Crystal	Symmetry	System	Functional	Result
rhombohedral Mg$_{3}$ZrCu$_{4}$	R$\bar{3}$m	(10$\bar{1}$0) slab, thickness t = 6.4 Å	HSE06	density of electronic states g(E) within roughly 0.2 eV on either side of the Fermi level 0.395 states/eV per atom
SrMg2Ir2	I4/mmm	(100) surface, 6.5 Å film	N12	work function φ 3.66 eV
orthorhombic Mg$_{4}$La$_{2}$PdPt	Amm2	-	HSE06	formation energy from the elements -0.71 eV atom⁻¹
monoclinic gallium(III) selenide	-	Nb-on-Ga substitution (site 2 of 2), 1/12 substitution	PBEsol	calculated energy gap between occupied and unoccupied states 0.213 eV